According to RPBE on r2SCAN geometries, solute Be atoms in ScAl in #221 (chemical potentials bounded by the elemental phases or spontaneous vacancy formation, competing compounds not considered) (remark: the same calculation in r2SCAN missed its lab check; may not be converged with the cell's size; this route is in doubt) has an equilibrium activation energy for diffusion by the Sc vacancy mechanism, relative to its most stable site (Sc-rich limit) of 3.96 eV and an activation energy for Sc-vacancy-mediated diffusion at equilibrium under Al-rich conditions, referenced to the most stable site of 1.44 eV.